Calculated properties

[HSE] TlLaS2 (space group R-3m): calculated energy band gap = 2.59 eV